First-principles data

We ran HSE06 ΔSCF on r²SCAN+rVV10 geometries on a surface Hf atom (bonded to 6 O, and to Cl of the adsorbate; 1.4 Å below the adsorbate-free surface's top heavy atom) beside intact adsorbed SiMe2Cl2 on amorphous HfO2 with 6.7 OH per nm² (coverage 0.84 per nm²) (remark: its lab check passed, but had no case like this; one small patch, and a learned potential made the glass; its calibration, in a metal, may not carry over; at best metastable, as a reacted form is lower; a bond of the surface opens; less sure for a transition metal in a compound) and found that its Hf 4f7/2 binding energy (referenced to the vacuum level of the adsorbate-free surface, calibrated to one measured line) is 21.25 eV.